HfSiC2 (P63mc) (under +0.8% of biaxial strain in the (0001) plane (on the ordered crystal's own axes)) was studied in HSE06, where its calculated widest DOS gap near the Fermi level E_F equals 1.837 eV and its calculated energy gap between occupied and unoccupied states equals 1.837 eV.
Within PBEsol, tetragonal MoTaO4 (P-421m) is found to have a DOS within ~0.4 eV of E_F of 0.413 states/eV per atom.
Within r2SCAN, a neutral Al-site vacancy (site 2 of 3) in monoclinic InGa2Al3N6 (Cm) (36-atom supercell, referenced to the pure elements) is found to have a formation energy of 9.31 eV.
YLuO3 (R3c) was studied in LDA (remark: doubtful), where its mean atomic volume equals 13.3 Å3/atom.
The (0001) surface plane of rhombohedral antimony (R-3m) (11.1 Å slab) was studied in PBEsol (remark: doubtful), where its DOS within ~0.2 eV of E_F equals 0.076 states/eV per atom.
Within rVV10, N at the O position in tetragonal stannous oxide (25% N substitution) is found to have a DOS within ~0.4 eV of E_F of 0.231 states/eV per atom.
The (100) surface plane of tetragonal Si2CGe (P-4m2) (15.6 Å slab) was studied in PBEsol, where its surface energy per unit area equals 0.49 J/m².
Within HSE06@PBE, the (100) surface of MgZnO2 (Pmn21) (8.2 Å film) is found to have a valence band maximum below the vacuum level of 7.21 eV.